Computed values

intermetallic LaHg$_{3}$Al (I4mm, no. 107), +0.5% biaxial strain in the (001) plane by SevenNet-l3i5 (machine-learned potential) (remark: without LO-TO splitting) -> maximum zone-center phonon frequency (no LO-TO splitting) 270 cm-1
Cu2CdSiS2Se2 (Fmm2), at 1 GPa by HSE06 (remark: without LO-TO splitting) -> maximum zone-center phonon frequency (no LO-TO splitting) 487 cm-1